single F atom inserted into amorphous Ti35Si22N43, energetically preferred site, mean of the cells / DFT-r2SCAN (remark: a most stable site has a host atom moved to another place, and a lower one may have been missed; a learned potential made the glass) / number of nearest neighbors of F 2.7